Within DFT-r2SCAN, ordered Al0.5In0.5B4P3Sb2 [#6] is found to have a harmonic mean of the directional hole effective masses of 0.288 mₑ. ordered BaIn0.5Ga0.5Bi [#6] was studied in DFT-r2SCAN (remark: doubtful), where its harmonic mean of the directional hole effective masses equals 0.301 mₑ. Within r2SCAN+rVV10, CoSr3C3P2N [#6] (remark: doubtful) is found to have a harmonic mean of the directional hole effective masses of 0.721 mₑ. Within DFT-PBEsol, Rb2KRhCl6 [P-3m1] (remark: doubtful) is found to have a harmonic mean of the directional hole effective masses of 4.615 mₑ. Within DFT (LDA), SnAg2MgSe4 [#5] (remark: doubtful: the gap is so narrow that the bands may be inverted) is found to have a harmonic mean of the directional hole effective masses of 0.115 mₑ. InZnPS [#160] was studied in DFT-r2SCAN, where its harmonic mean of the directional hole effective masses equals 0.251 mₑ. NbK2RbO4 [#121] was studied in DFT-HSE06 (remark: doubtful), where its harmonic mean of the directional hole effective masses equals 3.644 mₑ. Ta2ZnO6 [#12] was studied in PBEsol+U (remark: doubtful), where its harmonic mean of the directional hole effective masses equals 1.978 mₑ.